* Pt₂Al₃ in P3̄m1, trigonal, hop of a host Pt atom into an adjacent Pt vacancy, d = 4.23 Å, Δ(x, y, z) = (0.33, 0.67, 0.67) in fractional coordinates: DFT-PBEsol (remark: not checked against measurements; the jump passes through an intermediate minimum) energy barrier 2.54 eV
* elemental rhodium in Fm3̄m, cubic, Cu solute–vacancy exchange jump into a neighboring Rh site, d = 2.69 Å, Δ(x, y, z) = (0, 0.5, 0.5) in fractional coordinates: RPBE (remark: not checked against measurements) energy barrier 0.80 eV
* Al₃Lu in Pm3̄m, cubic, hop of a host Al atom into an adjacent Al vacancy, d = 2.94 Å, Δ(x, y, z) = (0.5, 0, 0.5) in fractional coordinates: DFT-PBEsol (remark: not checked against measurements) energy barrier 0.91 eV
* metallic silver in Fm3̄m, cubic, hop of a host Ag atom into an adjacent Ag vacancy, d = 2.9 Å, Δ(x, y, z) = (0, 0.5, 0.5) in fractional coordinates: RPBE (remark: not checked against measurements) energy barrier 0.52 eV
* Al3Zr in I4/mmm, jump of one host Al atom into a neighboring Al vacancy, 2.93 Å jump with fractional vector -0.5, 0, 0.12, from the 4d Al site to the 4e Al site, D023 structure: DFT-PBEsol (remark: not checked against measurements) energy barrier 1.07 eV, energy barrier of the reverse jump 0.60 eV
* ditantalum silicide in I4/mcm, tetragonal, hop of a host Ta atom into an adjacent Ta vacancy, d = 3.23 Å, Δ(x, y, z) = (0, -0.33, 0.5) in fractional coordinates: DFT-PBEsol (remark: not checked against measurements) energy barrier 4.48 eV
* zirconium disilicide in Cmcm, orthorhombic, hop of a host Zr atom into an adjacent Zr vacancy, d = 3.67 Å, Δ(x, y, z) = (0, 0, -1) in fractional coordinates: RPBE (remark: not checked against measurements) energy barrier 4.95 eV
* aluminium in Fm3̄m, cubic, Pd solute–vacancy exchange jump into a neighboring Al site, d = 2.83 Å, Δ(x, y, z) = (0, 0.5, 0.5) in fractional coordinates: RPBE (remark: not checked against measurements) energy barrier 0.76 eV
* NiSi in Pnma, jump of one host Ni atom into a neighboring Ni vacancy, 2.69 Å jump with fractional vector -0.02, -0.5, -0.38: RPBE (remark: not checked against measurements) energy barrier 1.86 eV
* pentatitanium trisilicide in P6₃/mcm, hexagonal, hop of a host Ti atom into an adjacent Ti vacancy, Ti(6g) → equivalent site, jump length 3.16 Å, fractional displacement (0, 0.25, 0.5): DFT (r2SCAN) (remark: not checked against measurements; not relaxed in its magnetic state) energy barrier 2.06 eV
* niobium disilicide in P6₂22, hexagonal, hop of a host Si atom into an adjacent Si vacancy, d = 2.64 Å, Δ(x, y, z) = (0.32, 0.63, 0) in fractional coordinates: DFT (r2SCAN) (remark: not checked against measurements) energy barrier 0.65 eV
* Al5W in P6322, jump of one host Al atom into a neighboring Al vacancy, 2.79 Å jump with fractional vector 0.33, 0.66, 0, from the 6g Al site to an equivalent one: DFT-PBEsol (remark: not checked against measurements) energy barrier 0.57 eV
* palladium monosilicide in Pnma, orthorhombic, hop of a host Pd atom into an adjacent Pd vacancy, d = 2.88 Å, Δ(x, y, z) = (-0.5, 0, 0.12) in fractional coordinates: DFT-PBEsol (remark: not checked against measurements) energy barrier 2.37 eV
* platinum monosilicide in Pnma, orthorhombic, hop of a host Pt atom into an adjacent Pt vacancy, d = 2.9 Å, Δ(x, y, z) = (0.01, -0.5, -0.38) in fractional coordinates: DFT (r2SCAN) (remark: not checked against measurements; the crystal distorts easily, so it may depend on the cell) energy barrier 1.66 eV
* iridium monosilicide in Pnma, orthorhombic, hop of a host Si atom into an adjacent Si vacancy, d = 3.61 Å, Δ(x, y, z) = (0.14, -0.5, -0.5) in fractional coordinates: DFT (r2SCAN) (remark: not checked against measurements; the crystal distorts easily, so it may depend on the cell; may depend on the cell's size) energy barrier 1.59 eV
* elemental tantalum in Im3̄m, cubic, Ge solute–vacancy exchange jump into a neighboring Ta site, d = 2.86 Å, Δ(x, y, z) = (0.5, 0.5, 0.5) in fractional coordinates: DFT-PBEsol (remark: not checked against measurements) energy barrier 0.41 eV
* diplatinum silicide in I4/mmm, tetragonal, hop of a host Si atom into an adjacent Si vacancy, d = 3.95 Å, Δ(x, y, z) = (-1, 0, 0) in fractional coordinates: RPBE (remark: not checked against measurements; the jump passes through an intermediate minimum) energy barrier 2.67 eV
* Au in Fm-3m, jump of one solute Cu atom into a neighboring Au vacancy, 2.92 Å jump with fractional vector 0, 0.5, 0.5: RPBE (remark: not checked against measurements) energy barrier 0.41 eV
* Al₂Ti in Cmmm, orthorhombic, hop of a host Al atom into an adjacent Al vacancy, initial site Al 2d, final site Al 4j, 2.86 Å apart, fractional Δr = (0.5, -0.17, 0), lattice parameter a smaller than b: RPBE (remark: not checked against measurements) energy barrier 0.97 eV, energy barrier of the reverse jump 1.45 eV
* Zr2Si in I4/mcm, jump of one host Zr atom into a neighboring Zr vacancy, 3.17 Å jump with fractional vector 0.18, 0.18, -0.5: DFT-PBEsol (remark: not checked against measurements; not relaxed in its magnetic state) energy barrier 1.66 eV
* wolfram in Im3̄m, cubic, Sb solute–vacancy exchange jump into a neighboring W site, d = 2.74 Å, Δ(x, y, z) = (0.5, 0.5, 0.5) in fractional coordinates: RPBE (remark: not checked against measurements) energy barrier 0.42 eV
* Ni₅Al₃ in Cmmm, orthorhombic, hop of a host Ni atom into an adjacent Ni vacancy, atomic jump of 2.64 Å from Ni site 4e to Ni site 4h, jump vector [0.03, -0.25, 0.5] in units of the cell vectors, b axis longer than a: DFT (r2SCAN) (remark: not checked against measurements) energy barrier 2.07 eV, energy barrier of the reverse jump 1.92 eV
* yttrium monosilicide in Cmcm, orthorhombic, hop of a host Y atom into an adjacent Y vacancy, d = 3.54 Å, Δ(x, y, z) = (0, 0.28, -0.5) in fractional coordinates: DFT-PBEsol (remark: not checked against measurements) energy barrier 2.71 eV
* Pd2Al3 in P-3m1, jump of one host Pd atom into a neighboring Pd vacancy, 4.3 Å jump with fractional vector 0.33, 0.67, 0.69: DFT (r2SCAN) (remark: not checked against measurements; the jump passes through an intermediate minimum) energy barrier 2.15 eV
* Re2Al in I4/mmm, jump of one host Re atom into a neighboring Re vacancy, 3.24 Å jump with fractional vector 0, 0, 0.34: RPBE (remark: not checked against measurements) energy barrier 5.85 eV
* elemental ruthenium in P6₃/mmc, hexagonal, Cr solute–vacancy exchange jump into a neighboring Ru site, d = 2.7 Å, Δ(x, y, z) = (1, 1, 0) in fractional coordinates: DFT (r2SCAN) (remark: not checked against measurements) energy barrier 1.44 eV
* Al3Ni in Pnma, jump of one host Al atom into a neighboring Al vacancy, 2.72 Å jump with fractional vector -0.34, 0.11, 0.27, from the 8d Al site to an equivalent one: DFT-PBEsol (remark: not checked against measurements) energy barrier 0.61 eV
* tantalum trialuminide in I4/mmm, tetragonal, hop of a host Al atom into an adjacent Al vacancy, Al(2b) → Al(4d) jump, d = 2.86 Å, fractional displacement (0, -0.5, 0.25), D0_22 structure: DFT (r2SCAN) (remark: not checked against measurements) energy barrier 0.85 eV, energy barrier of the reverse jump 1.38 eV
* Cu in Fm-3m, jump of one solute Mn atom into a neighboring Cu vacancy, 2.53 Å jump with fractional vector 0, 0.5, 0.5: DFT (r2SCAN) (remark: not checked against measurements) energy barrier 0.55 eV
* Ru₂Si in Pnma, orthorhombic, hop of a host Ru atom into an adjacent Ru vacancy, Ru(4c) → Ru(4c), d = 2.73 Å, jump vector (0.15, 0, -0.35) in units of a, b, c, nearest neighbor Si at 2.45 Å from the initial site and 2.44 Å from the final site: DFT-PBEsol (remark: not checked against measurements) energy barrier 2.17 eV, energy barrier of the reverse jump 1.96 eV
* Ru₂Al₃ in I4/mmm, tetragonal, hop of a host Al atom into an adjacent Al vacancy, initial site Al 2a, final site Al 4e, jump distance 2.77 Å, jump vector [0, 0, -0.19] in crystal coordinates: DFT-PBEsol (remark: not checked against measurements) energy barrier 1.99 eV, energy barrier of the reverse jump 0.58 eV
* dihafnium silicide in I4/mcm, tetragonal, hop of a host Hf atom into an adjacent Hf vacancy, d = 2.91 Å, Δ(x, y, z) = (-0.31, 0.31, 0) in fractional coordinates: DFT-PBEsol (remark: not checked against measurements) energy barrier 0.73 eV